DFT results

| compound | system | method | remark | result |
|---|---|---|---|---|
| GaSb (F-43m) with Si on 1.56% of the Sb sites (2.7×10²⁰ cm⁻³) | periodic array of neutral dopants, at the undoped r2SCAN+rVV10 lattice, no spin-orbit coupling | LAK on r2SCAN geometries | not checked against measurements | energy separation of the L valley from the lowest conduction band minimum in the undoped crystal 0.129 eV; doping-induced change in the conduction valley offset EL − Ec -0.002 eV; height of the valley at 0.81 of the Γ-to-X distance above the bottom of the conduction band in the pure host 0.464 eV; doping-induced change in the Δ-valley energy (k = 0.81 ΓX) relative to the conduction band edge -0.003 eV |
| GaP (F-43m) with C on 6.25% of the Ga sites (1.5×10²¹ cm⁻³) | periodic array of neutral dopants, at the undoped r2SCAN lattice, no spin-orbit coupling | TASK on r2SCAN geometries | not checked against measurements | energy separation of the L valley from the lowest conduction band minimum in the undoped crystal 0.239 eV; energy of the Γ valley above the CBM (undoped) 0.808 eV; doping-induced shift of the Γ valley relative to the conduction band edge 0.246 eV |
| bulk GaSb (F-43m) in which 3.12% of the gallium sites are occupied by germanium (impurity density 5.5×10²⁰ cm⁻³) | periodic dopant array, charge state q = 0, cell fixed to the undoped r2SCAN+rVV10 lattice, no SOC | LAK on r2SCAN geometries | not checked against measurements | energy separation of the L valley from the lowest conduction band minimum in the undoped crystal 0.126 eV; doping-induced change in the conduction valley offset EL − Ec 0.019 eV; height of the valley at 0.81 of the Γ-to-X distance above the bottom of the conduction band in the pure host 0.455 eV; doping-induced change in the Δ-valley energy (k = 0.81 ΓX) relative to the conduction band edge 0.052 eV |
| AlSb (F-43m) with S on 6.25% of the Sb sites (1.1×10²¹ cm⁻³) | periodic array of neutral dopants, at the undoped r2SCAN+rVV10 lattice, no spin-orbit coupling | TASK on r2SCAN geometries | not checked against measurements; dopant states pin the Fermi level, so the carrier count is an estimate | energy separation of the L valley from the lowest conduction band minimum in the undoped crystal 0.373 eV; doping-induced change in the conduction valley offset EL − Ec -0.080 eV; energy of the Γ valley above the CBM (undoped) 0.956 eV |
| F-43m phase of AlSb with Be-for-Al substitution at 6.25% of the Al positions (doping level 1.1×10²¹ cm⁻³) | periodic dopant array, charge state q = 0, cell fixed to the undoped r2SCAN+rVV10 lattice, no SOC | LAK on r2SCAN geometries | not checked against measurements | energy separation of the L valley from the lowest conduction band minimum in the undoped crystal 0.216 eV; doping-induced change in the conduction valley offset EL − Ec -0.008 eV; energy of the Γ valley above the CBM (undoped) 0.706 eV; doping-induced shift of the Γ valley relative to the conduction band edge -0.027 eV |
| GaAs (F-43m) with Zr on 1.56% of the Ga sites (3.4×10²⁰ cm⁻³) | periodic array of neutral dopants, at the undoped r2SCAN lattice, no spin-orbit coupling | r²SCAN | not checked against measurements; dopant states pin the Fermi level, so the carrier count is an estimate | energy separation of the L valley from the lowest conduction band minimum in the undoped crystal 0.410 eV; doping-induced change in the conduction valley offset EL − Ec -0.011 eV |